We ran DD-RSH-CAM on CaV2O5 [Pmmn] (remark: doubtful) and found that its calculated widest gap near the Fermi level is 4.931 eV.
When Zn substituting for Al (14-fold site) in IrCuAl2 [Cmme] (1 in 24) is calculated with r2SCAN meta-GGA (remark: doubtful), the substitution energy is 0.55 eV.
When a neutral N-on-Ag antisite in AgCN4H4 [P-1] (40-atom cell) is calculated with B3PW91, the calculated gap between filled and empty levels is 1.986 eV and the net spin moment of the cell is 2 μB.
When TiAsSe4 [P2/m] is calculated with DFT-LDA, the calculated band gap is 0.00 eV.
We ran HSE06 hybrid DFT on Ir_{Rh} in ScRh2Ni [P4/mmm] (1 in 16) (remark: doubtful: it includes the strain energy of another functional's geometry) and found that its substitution energy is 0.12 eV.
When the (11-20) surface of MgAuP [P3m1] (10.3 Å film) is calculated with r2SCAN meta-GGA (remark: doubtful: it includes the strain energy of another functional's geometry), the surface energy is 0.70 J/m2.
When Bi_{Si} in Ti5Ge2Si [Fmmm] (1 in 4) is calculated with TM, the density of states within about 0.4 eV of the Fermi level is 1.050 states/eV per atom.
We ran HSE06 hybrid DFT on Ba2InO3F (1 0 0) [P4/nmm] (4.2 Å film) and found that its electron affinity is 2.39 eV.
When U4ReOsAl6 [P-3m1] is calculated with DFT (PBEsol) (remark: doubtful: the cell and its end members may not have kept one structure), the energy of mixing from U2OsAl3 and U2ReAl3 in the P63/mmc structure is 1.081 meV/atom.
We ran r2SCAN meta-GGA on Mg2LaPt (0 1 0) [Cmcm] (5.2 Å film) and found that its work function is 2.72 eV.
We ran BEEF-vdW on Ba4SO3 [P-43m] and found that its electron effective mass is 0.42 m_e.
When CaCo2BP (1 0 0) [I4mm] (7.2 Å film) is calculated with r2SCAN meta-GGA (remark: doubtful: it includes the strain energy of another functional's geometry), the surface energy is 1.94 J/m2.
When Sc4RhNi2 (0001) [R-3m] (14.4 Å film) is calculated with TASK, the density of states within about 0.2 eV of the Fermi level is 0.434 states/eV per atom.
When a neutral Ar interstitial in CaMnGe2O7 [C2] (33-atom cell, from the pure elements) is calculated with HSE06 hybrid DFT (remark: doubtful: the cell, or its vacuum, may be too small for this result), the formation energy is 4.50 eV.
When CaMg3O8 [R-3] is calculated with HSE06 hybrid DFT, the volume is 10.2 Å³/atom.
When Ni_{Au} (4-fold site) in BaAu3Ge [C2/m] (1 in 18) is calculated with r2SCAN meta-GGA, the substitution energy is 0.60 eV.